Calculated properties

crystal; symmetry; method; ΔE_mix vs. Immm Tl₂CrFCl₃ and Immm Tl₂CrFI₃ [meV/atom]; Hill-averaged Poisson ratio; longitudinal wave speed cL in a polycrystal [km/s]; aggregate shear-wave velocity VS [km/s]; Debye temperature derived from elastic moduli [K]
monoclinic Tl₄Cr₂F₂I₅Cl; C2/m, #12; GGA-PBEsol; 5.623; 0.378; 2.390; 1.059; 116.6